Computed values

When CaGe2O5 [P-1] (+2% biaxial strain in the (100) plane) is calculated with HSE06 hybrid DFT, the first-shell Ge bond distance (max.) is 1.947 angstrom and the out-of-plane strain ε<sub>⊥</sub> for the (100) orientation is -1.042 %.